| crystal | space group | case | method | remark | result | expt. |
|---|---|---|---|---|---|---|
| amorphous InGaZnO4 (a-InGaZnO4) | - | O atom (bonded to 2 Ga and 1 Zn; 3.83 Å from the defect) at an O vacancy holding one H (charge +1; as H on metal; the missing O was bonded to 1 Ga and 2 Zn; nearest metals Zn at 1.8 Å, Zn at 2.6 Å, Ga at 3.5 Å, Zn at 3.6 Å and Zn at 3.6 Å) | r2SCAN | not checked against measurements; a learned potential made the glass; includes a lasting rearrangement of the glass; without the cell's charged background, about 0.2 eV higher per unit of positive charge; with the core hole its sign may differ | initial-state O 1s binding-energy shift (relative to its element's mean in the defect-free film) 0.20 eV; initial-state O 1s binding-energy shift (relative to the same atom without the defect) 0.16 eV | - |
| diplatinum silicide (Pt2Si) | I4/mmm | (213) face, outer planes as cut: Pt/Si/Pt/Pt at depths of 0.0/0.3/0.7/1.3 Å, axes: 4.0 × 4.0 × 6.0 Å | optB88-vdW//rev-vdW-DF2 | not checked against measurements | work function 5.36 eV | Pt2Si (I4/mmm): work function 5.6 eV |
| CsCl-type TlY | Pm-3m | r2SCAN-relaxed structure | r²SCAN+SOC + Boltzmann transport with a constant mean free path | not checked against measurements | transverse orbital magnetoresistance Δρ/ρ (averaged over three axes, with field times mean free path at 100 T nm) 0.74 %; transverse orbital magnetoresistance Δρ/ρ (averaged over three axes, with field times mean free path at 1000 T nm) 40 %; longitudinal orbital magnetoresistance Δρ/ρ (averaged over three axes, with field times mean free path at 100 T nm) 0.42 %; longitudinal orbital magnetoresistance Δρ/ρ (averaged over three axes, with field times mean free path at 1000 T nm) 18 % | - |
| amorphous phase of In-Ga-Zn-O with 1:3:2 cation stoichiometry | - | O atom (neighbours Ga at 1.83 Å (which has 4 O), Ga at 1.87 Å (4 O), In at 2.30 Å (6 O)), no defects, quench #3, broadening = 1 eV, energy calibrated to expt. ZnO peak | r²SCAN with half a core hole | such values missed their lab check; a learned potential made the glass | onset of the O K-edge absorption (where the cross-section reaches 0.25 Mb) 532.41 eV; centroid of the O K-edge absorption (over 528 to 548 eV) 538.88 eV; peak energy of the O K-edge absorption (1st of 3 peaks) 534.8 eV; peak energy of the O K-edge absorption (2nd of 3 peaks) 538.0 eV; peak energy of the O K-edge absorption (3rd of 3 peaks) 540.5 eV | - |
| Mo/N-terminated β-Mo2N(001) with adsorbed MoO2NBr | - | - | rev-vdW-DF2 | this method missed its lab check | formation energy (against Mo(s), HBr(g), NH3(g), H2O(g) and H2(g)) -3.92 eV | - |
| RuH2(PF3)3 adsorbed on Ru(0001) with a precoverage of 5.7 CO nm⁻² | - | in-plane cell area 1.59 nm² | rev-vdW-DF2 | - | shortest bond from adsorbate Ru to surface Ru 2.78 Å; shortest bond from adsorbate H to surface Ru 1.92 Å; longest Ru-P bond length within the adsorbate 2.22 Å; longest F-P bond length within the adsorbate 1.58 Å; longest Ru-H bond length within the adsorbate 1.92 Å | - |
| wurtzite AlN alloyed with Y at 16.7% of cation sites, where Y-containing and Y-free basal cation planes alternate | - | Al40Y8N48 supercell, zero stress | r2SCAN | - | static permittivity perpendicular to c (at fixed strain) 9.35; static permittivity along c (at fixed strain) 10.36 | - |
| COOH(a) → COH(a) + O(a) on the Cu(111) facet | - | - | harmonic transition-state theory on rev-vdW-DF2 | this method missed its lab check on barriers; probably too high; only an estimate, as no saddle converged | log10 of the forward rate constant in s⁻¹ (200 °C) -7.3; log10 of the forward rate constant in s⁻¹ (300 °C) -3.6; log10 of the forward rate constant in s⁻¹ (400 °C) -0.9; log10 of the backward rate constant in s⁻¹ (300 °C, per site at unit coverages) 8.4 | - |
| bare TiN(100) | - | tetrakis(dimethylamido)hafnium adsorbed on a full inhibitor layer of butanal (bound by butanal → C4H7O* + ½ H2; 5.6 per nm²), 1.78 nm² cell, gas at 10 Pa | transition-state theory on optB88-vdW//r²SCAN+rVV10 | not checked against measurements; with estimated vibrations | log10 of the equilibrium fractional coverage by the intact molecule, ignoring reactions (250 °C) -6.9 | - |
| Si(111) with every top Si atom bearing a single F | - | etch step (*Si)3Si• + Br2(g) → (*Si)3SiBr + Br(g) (the dangling bond taking Br from Br2), surface area of 1.15 nm² per cell | r²SCAN+rVV10 | - | length of the new Si-Br bond in the product 2.22 Å | - |
| BaRh2Si2 | P21/c | r2SCAN structure, axes b < c < a | r²SCAN+SOC + Boltzmann transport with a constant relaxation time | the same calculation in r2SCAN missed its lab check on Hall coefficients for a constant mean free path; the mean Hall coefficient's sign depends on the scattering that is assumed; so anisotropic that a polycrystal's value can lie far from the mean | ordinary weak-field Hall coefficient at 295 K (negative if electron-like) (averaged over directions) -1.36 ×10⁻¹⁰ m³/C | - |
| amorphous phase of In-Ga-Zn-O with 3:1:2 cation stoichiometry | - | O atom (bonded to 3 In and 1 Zn; 3.93 Å from the defect) at an O vacancy holding one H (charge +1; as H on metal; the missing O was bonded to 4 In; nearest metals In at 2.1 Å, In at 2.3 Å, In at 2.3 Å, In at 2.5 Å and Ga at 3.5 Å) | HSE06 on r²SCAN geometries | such values missed their lab check; a learned potential made the glass | quadrupole coupling C_Q of ¹⁷O -3.37 MHz | - |
| wurtzite-type ZnO with cadmium substituted on 50% of the cation sites | - | zero stress, one Zn24Cd24O48 special quasirandom structure (SQS) | r²SCAN+rVV10 | not checked against measurements; the gap is narrow, which makes responses unsure | static permittivity perpendicular to c (at fixed strain) 10.85; static permittivity along c (at fixed strain) 11.67 | - |
| gaseous Ga(allyl) | - | name: (allyl)gallium | r²SCAN-D4//ωB97X-D3(BJ) | not checked against measurements | vertical ionization energy 7.82 eV; adiabatic ionization energy 7.29 eV | - |
| amorphous SiO2 with 4.1 OH per 100 Å² of surface | - | H2 adsorbed on a full inhibitor layer of (dimethylamino)trimethylsilane (bound by SiMe3(NMe2) + H* → SiC3H9* + C2H7N; 2.8 per nm²), A = 1.45 nm² per cell | transition-state theory on HSE06-D3(BJ)//r²SCAN+rVV10 | r2SCAN+rVV10 missed its lab check on layers' densities and losses; one patch of a glass that a learned potential made; the slab has a lower form | log10 of the rate constant of molecular desorption in s⁻¹ (150 °C) 11.7; log10 of the rate constant of molecular desorption in s⁻¹ (250 °C) 11.6; log10 of the rate constant of molecular desorption in s⁻¹ (350 °C) 11.5; log10 of the rate constant of molecular desorption in s⁻¹ (450 °C) 11.5 | - |
| face-centered cubic aluminium | - | aluminum-vacancy-assisted migration of aluminum-site vanadium, path: the lowest for long-range travel | PBEsol | this method missed its lab check | migration volume (positive if pressure raises the barrier) 5.3 Å³; slope of the migration barrier with tensile biaxial strain in the (111) plane (minimum over orientations) -53 meV/%; slope of the migration barrier with tensile biaxial strain in the (111) plane (maximum over orientations) -8 meV/%; slope of the migration barrier with tensile strain under uniaxial stress along [100] (minimum over orientations) -75 meV/%; slope of the migration barrier with tensile strain under uniaxial stress along [100] (maximum over orientations) 25 meV/% | - |
| 4H-SiC(0001), with one H on each top Si atom | - | surface Si atom (bonded to H and 3 C; level with the surface's top heavy atom; one of 12 alike) | r²SCAN+rVV10 | - | bond length Si-H 1.49 Å; bond length Si-C 1.88 Å | - |
| zinc-blende SiGe | F-43m | vacancy of Ge next to a vacancy of Si, an ordered alloy, charge -1, spin 1/2, about C1 symmetry, nucleus: Si with 3 Ge at 2.47 to 2.61 Å and 2 Si at 2.78 to 2.82 Å, 4.41 Å from the atom with the most spin | HSE06 | the ground state is unsure; sensitive to the k-mesh; rough, as it's sensitive to the k-mesh; the isotropic part lacks core polarization | principal ²⁹Si hyperfine value (smallest in size) -41.8 MHz; principal ²⁹Si hyperfine value (middle in size) -47.3 MHz; principal ²⁹Si hyperfine value (largest in size) -50.3 MHz | - |
| surface step MoH* + H* → Mo* + H2* on a Mo(110) surface | - | - | r²SCAN+rVV10//rev-vdW-DF2 | the same calculation in rev-vdW-DF2 missed its lab check; only an estimate, as no saddle converged | activation barrier from the separately adsorbed reactants 1.11 eV | - |
| O2(a) → 2 O(a) on PtSi(011) (Si termination, b < a < c) | - | - | r²SCAN+rVV10//rev-vdW-DF2 | the same calculation in rev-vdW-DF2 missed its lab check; it probably has a faster way to split; no saddle, as the path falls straight to the products; a reactant or product has no intact minimum | energy of the proposed path's top relative to the gas-phase reactant -2.77 eV | - |
| CH3CH(CH3)NC(CH3)N adsorbed on CoSi(100) exposing both Co and Si atoms | - | - | rev-vdW-DF2 | this method missed its lab check | formation energy (against CH4(g), NH3(g) and H2(g)) 3.52 eV | - |
| wet-etch step in which H3PO4 in water breaks the Sn-O bond of the SnO2 cluster model Sn(OH)3-OSn(OH)3 | - | microsolvated by 3 additional H2O, etchant at 1 M, associative route (new group binds the metal first), not the lowest identified | ωB97M-V/C-PCM//B3LYP-D4 | this method missed its lab check; the metal has fewer neighbors than in many solids, so may react far more easily than its film; the metal may hold too few waters; ωB97M-V's barriers on metals are below measured ones; forms with a further bridge, which can be much lower, were left out | Gibbs energy barrier at 25 °C (largest rise from the reactants or any minimum reached first) 62.5 kJ/mol | - |
| reaction Al(CH3CH(CH2)CH3)3Cl* + Ti(N(CH3)2)2Cl* → Ti(CH3CH(CH2)CH3)(N(CH3)2)2Cl* + Al(CH3CH(CH2)CH3)2Cl* on Al-terminated Al3Ti(110) | - | - | optB88-vdW//rev-vdW-DF2 | this method puts whole depositions too far uphill | reaction energy (each species adsorbed separately) 0.24 eV | - |
| amorphous TiO2 with 4.1 OH per 100 Å² of surface | - | reaction O-H* + Hf(NO3)4 → O-Hf(NO3)3* + HNO3, A = 1.46 nm² per cell | ωB97M-V//r²SCAN+rVV10 | not checked against measurements; one patch of a glass that a learned potential made | reaction energy (from the separated reactants to the adsorbed products) -1.04 eV; reaction energy (from the separated reactants to the separated products) -0.14 eV; desorption energy of the gaseous product 0.90 eV | - |
| amorphous In-Ga-Zn oxide (In:Ga:Zn = 4:2:3) | - | In atom (neighbours O at 2.10, 2.16, 2.16, 2.27 and 2.36 Å; H at 1.84 Å; nearest metal Ga at 2.85 Å; 1.84 Å from the defect) at an O vacancy holding two H (charge 0; as two H on metals; the missing O was bonded to 3 In and 1 Zn; nearest metals Zn at 2.1 Å, In at 2.2 Å, In at 2.3 Å, In at 2.5 Å and Zn at 3.1 Å) | HSE06 ΔSCF on r²SCAN geometries | not checked against measurements; a learned potential made the glass | core-level In 3d binding-energy shift (relative to its element's mean in the defect-free film) 0.12 eV | - |
| [La(H2O)9]³⁺ + H2PO4⁻ ⇌ [La(H2PO4)(H2O)8]²⁺ + H2O in water | - | ligand, in any protonation state: phosphate | ωB97M-V/SMD//B3LYP-D4 with no outer waters | this method missed its lab check; the method's mean absolute error on like measurements is 8.1 log units | log10 of the binding constant at 25 °C 4.1; standard Gibbs energy of reaction at 25 °C -23.1 kJ/mol | - |
| iridium(IV) oxide (IrO2) | P4_2/mnm | F at a vacancy trap on the Ir sublattice, F coordinated by 2 Ir and 1 O, host O displaced from the lattice sites | RPBE on rescaled r²SCAN geometries | not checked against measurements | binding energy of interstitial F to the vacancy (positive if they attract, without zero-point energy) 1.24 eV; binding energy of interstitial F to the vacancy (positive if they attract, with zero-point energy from r2SCAN) 1.25 eV | - |
| gold film strained to the in-plane lattice constant of monolayer WSe2 | - | - | PBEsol | the same calculation in r2SCAN+rVV10 missed its lab check on wetting | energy per atom to add monolayer 1 from the unstrained bulk metal (negative if it wets) 1.44 eV; energy per atom to add monolayer 2 from the unstrained bulk metal 0.14 eV; energy per atom to add monolayer 3 from the unstrained bulk metal 0.01 eV; change in surface energy from the first monolayer, against the bulk metal 2.49 J/m²; binding energy per atom of the first monolayer against free atoms (positive if bound) 2.29 eV | - |
| amorphous Si3N4 with 4.3 NH2 and 4.3 NH per nm² | - | reaction WF6 → WF5* + F* at a full inhibitor layer of acetylacetone (enol) (bound by Hacac + NH2* → C5H7O2* + NH3; 3.4 per nm²), less one molecule per cell,, 1.16 nm² cell, gas at 10 Pa | transition-state theory on r²SCAN+rVV10 | not checked against measurements; an unconfirmed saddle; its edge-sharing tetrahedra may be unusually reactive; one patch of a glass that a learned potential made; the slab has a lower form; with estimated vibrations | log10 of the prefactor of the reaction from the adsorbed state in s⁻¹ (400 °C) 12.7; log10 of the rate constant of the reaction from the adsorbed state in s⁻¹ (400 °C) 1.1 | - |
| AlHf | Cmcm | complex of one Al atom on an Hf site and one Hf vacancy | r²SCAN + transition-state theory with r²SCAN vibrations | this method missed its lab check on diffusion in compounds; its lowest form is Al vacancy plus 2 × Al on Hf's site; a lower path may exist | log10 of the defect's own diffusion coefficient in cm²/s at 300 °C (along a) -19.6 | - |
| gas-phase reaction AlH3(C2H4) → AlH3 + C2H4 | - | - | a collision-limit estimate on ωB97M-V//PBE0-D3(BJ) | not checked against measurements | log10 of an upper bound on the high-pressure rate constant in s⁻¹ (200 °C) 11.3; log10 of an upper bound on the high-pressure rate constant in s⁻¹ (300 °C) 12.1; log10 of an upper bound on the high-pressure rate constant in s⁻¹ (400 °C) 12.6 | - |
| amorphous InZnO_x (In/Zn = 1/1) | - | In atom (bonded to 6 O at 2.17 to 2.28 Å), undefected host, quenched structure no. 2 | HSE06 on r²SCAN geometries | such values missed their lab check, which had only other elements; a learned potential made the glass | quadrupole coupling C_Q of ¹¹⁵In -149 MHz | - |